Calculated properties

Q: What does r2SCAN+rVV10 give for PbAt₂ (No. 166)?
A: The cell volume per atom is 44.8 Å3/atom.

Q: What does PET-OMat-S (machine-learned potential) give for BaSrAgBi intermetallic (No. 216)?
A: The cell volume per atom is 35.9 Å3/atom.

Q: What does PET-MAD-S 1.6 (machine-learned potential) give for Zn₃Ta₂NbF₁₈ (zinc tantalum niobium fluoride) (No. 71)?
A: The cell volume per atom is 16.0 Å3/atom.

Q: What does r²SCAN give for CsLiSnCl₆ (cesium lithium tin chloride) (No. 149)?
A: The cell volume per atom is 32.1 Å3/atom.